First-principles data

aluminum nitride, Mn dopant on an Al site (Mn_{Al}), charge +1, spin 3/2, about Cs symmetry, nucleus: Al with 4 N at 1.87 to 1.94 Å, 3.13 Å from the atom with the most spin | DD-PBE0 on HSE06 geometries (remark: the isotropic part lacks core polarization) | isotropic ²⁷Al hyperfine coupling a 4.69 MHz | axial ²⁷Al hyperfine coupling b (A∥ = a + 2b) 0.83 MHz
theta-alumina, pair made of a F dopant on an O site and a N dopant on an O site (F_{O}–N_{O}), charge -1, spin 1/2, on the O site with 3 Al at a mean 1.83 Å and the O site with 4 Al at a mean 1.93 Å, about C1 symmetry, nucleus: Al with 3 O at 1.77 to 1.80 Å and 1 F at 1.82 Å, with the most spin | DD-PBE0 on HSE06 geometries (remark: this charge is never the stable one; the isotropic part lacks core polarization) | isotropic ²⁷Al hyperfine coupling a 494 MHz | axial ²⁷Al hyperfine coupling b (A∥ = a + 2b) 24.9 MHz